Q: What does r²SCAN give for Zr2NiPd [#38]?
A: The unscreened plasma energy of free electrons is 3.57 eV, the least unscreened plasma energy over polarisations is 3.17 eV, the lowest plasmon is 14.00 eV, the sunlight absorbed by an opaque piece is 42 %, the daylight through a 10 nm film is 24 % and the width of hyperbolic range is 0.00 eV.

Task: estimate the r²SCAN result for Hf3Zr2Pt3 [P63/mcm].
Answer: unscreened plasma energy of free electrons 2.58 eV, least unscreened plasma energy over polarisations 1.61 eV, lowest plasmon 14.78 eV, sunlight absorbed by an opaque piece 45 %, daylight through a 10 nm film 23 % and width of hyperbolic range 0.00 eV

Task: estimate the r²SCAN result for Eu3Rh2B2N3 [I4/mmm].
Answer: unscreened plasma energy of free electrons 3.44 eV, least unscreened plasma energy over polarisations 1.43 eV, plasmonic quality −ε1/ε2 at 633 nm 0.04, sunlight absorbed by an opaque piece 52 %, daylight through a 10 nm film 43 % and mean interband ε2 from 800 to 2500 nm 15

Q: What does r²SCAN give for SrY2S3 [Immm]?
A: The unscreened plasma energy of free electrons is 5.02 eV, the least unscreened plasma energy over polarisations is 4.39 eV, the lowest plasmon is 2.48 eV, the width of clear window above plasmon is 1.59 eV, the plasmonic quality −ε1/ε2 at 633 nm is 2.5 and the sunlight absorbed by an opaque piece is 35 %.

Task: estimate the r²SCAN result for Zr2PdPtCu2In2 [#115].
Answer: unscreened plasma energy of free electrons 3.44 eV, least unscreened plasma energy over polarisations 3.36 eV, lowest plasmon 13.34 eV, sunlight absorbed by an opaque piece 49 %, daylight through a 10 nm film 32 % and width of hyperbolic range 0.00 eV

Task: estimate the r²SCAN result for Y5Rh2Cu [I4/mcm].
Answer: unscreened plasma energy of free electrons 2.22 eV, least unscreened plasma energy over polarisations 2.05 eV, lowest plasmon 10.78 eV, plasmonic quality −ε1/ε2 at 633 nm 0.14, sunlight absorbed by an opaque piece 41 % and daylight through a 10 nm film 27 %

Task: estimate the r²SCAN result for SrLa2In9 [#123].
Answer: unscreened plasma energy of free electrons 5.43 eV, least unscreened plasma energy over polarisations 5.35 eV, lowest plasmon 11.63 eV, plasmonic quality −ε1/ε2 at 633 nm 1.1, sunlight absorbed by an opaque piece 25 % and daylight through a 10 nm film 23 %

Q: What does r²SCAN give for ZrNbSi2 [#26]?
A: The unscreened plasma energy of free electrons is 3.98 eV, the least unscreened plasma energy over polarisations is 3.70 eV, the lowest plasmon is 18.89 eV, the sunlight absorbed by an opaque piece is 44 %, the daylight through a 10 nm film is 25 % and the width of hyperbolic range is 0.00 eV.

Q: What does r²SCAN give for Mg5Zn4Al4 [#87]?
A: The unscreened plasma energy of free electrons is 6.79 eV, the least unscreened plasma energy over polarisations is 6.16 eV, the lowest plasmon is 12.94 eV, the plasmonic quality −ε1/ε2 at 633 nm is 1.0, the sunlight absorbed by an opaque piece is 17 % and the daylight through a 10 nm film is 12 %.

Task: estimate the r²SCAN result for CaCuP [I41md].
Answer: unscreened plasma energy of free electrons 1.82 eV, least unscreened plasma energy over polarisations 1.62 eV, lowest plasmon 0.54 eV, interband onset 1.38 eV, width of clear window above plasmon 0.83 eV and sunlight absorbed by an opaque piece 62 %

Task: estimate the r²SCAN result for HfRhGa4 [#63].
Answer: unscreened plasma energy of free electrons 4.07 eV, least unscreened plasma energy over polarisations 3.10 eV, lowest plasmon 15.07 eV, sunlight absorbed by an opaque piece 40 %, daylight through a 10 nm film 16 % and width of hyperbolic range 0.00 eV

Q: What does r²SCAN give for Pd3Zn3Al [#166]?
A: The unscreened plasma energy of free electrons is 4.99 eV, the least unscreened plasma energy over polarisations is 4.90 eV, the lowest plasmon is 12.85 eV, the plasmonic quality −ε1/ε2 at 633 nm is 1.8, the sunlight absorbed by an opaque piece is 25 % and the daylight through a 10 nm film is 46 %.